{"compound": "β-Si3N4", "space_group": "P63/m", "system": "interstitial hydrogen atom paired with a silicon-on-nitrogen antisite defect (H_i–Si_N), on N bonded to 3 Si at 1.74 Å on average, magnetization 0 μB per cell at charge +2 and 1 μB per cell at charge +1, not the lowest-energy form at charge +2", "method": "HSE06 + one-dimensional multiphonon theory", "remark": "one charge is never the lowest (negative U); the pair isn't bound at some charges; from an extrapolated curve; other routes probably dominate; depends on where the coupling is taken; such values missed their lab check badly, and real capture can be far faster", "direct multiphonon capture cross-section at 300 K (electron capture at charge +2) [cm²]": 2.7e-23, "direct multiphonon capture cross-section at 150 K (electron capture at charge +2) [cm²]": 1.1e-23, "direct multiphonon capture cross-section at 450 K (electron capture at charge +2) [cm²]": 1.1e-22, "direct multiphonon capture coefficient at 300 K (electron capture at charge +2) [cm³/s]": 3.7e-16, "activation energy of the capture cross-section near 300 K (electron capture at charge +2) [eV]": 0.07}